DFT results

Q: What does GGA-PBEsol give for In4 Sb1 Se3 (#139)?
A: The mean density of states in a window of roughly ±0.2 eV centred on E_F is 0.363 states/eV per atom.

Q: What does DFT-LDA give for 1T-MoS2 (P-3m1) (at 1 GPa)?
A: The mean density of states in a window of roughly ±0.2 eV centred on E_F is 0.424 states/eV per atom and the mean Fermi velocity ⟨v_F⟩ is 3.890 10⁵ m/s.

Task: estimate the r²SCAN result for Co2ZrSi2 (I4/mmm) (-3% uniaxial strain along [100]).
Answer: mean density of states in a window of roughly ±0.2 eV centred on E_F 0.419 states/eV per atom, strain energy per atom 10.54 meV/atom and uniaxial stress (tension positive) -8.443 GPa

Q: What does HSE give for Co4 Mo1 Rh1 Ru1 Ta1 (#38)?
A: The mean density of states in a window of roughly ±0.2 eV centred on E_F is 0.450 states/eV per atom.

Q: What does GGA-PBEsol give for Ir3Fe3Cu2 (Cmmm) (-1.2% biaxial strain in the (001) plane)?
A: The mean density of states in a window of roughly ±0.2 eV centred on E_F is 0.932 states/eV per atom, the spin polarisation near the Fermi level is 6.08 %, the maximum local spin moment is 2.553 μ_B, the strain energy per atom is 3.887 meV/atom and the mean in-plane normal stress in the tension-positive convention is -4.213 GPa.

Task: estimate the r²SCAN result for Al2 C2 Hf1 V3 (#156) (same cell size and shape as HfV3In2C2).
Answer: mean density of states in a window of roughly ±0.2 eV centred on E_F 0.606 states/eV per atom

Task: estimate the GGA-PBEsol result for PbLa3Te4 (Cmmm).
Answer: mean density of states in a window of roughly ±0.2 eV centred on E_F 0.693 states/eV per atom

Task: estimate the SCAN+rVV10 result for B2 Fe3 Tl2 (#65).
Answer: mean density of states in a window of roughly ±0.2 eV centred on E_F 0.457 states/eV per atom, spin polarisation near the Fermi level -28.68 % and maximum local spin moment 2.997 μ_B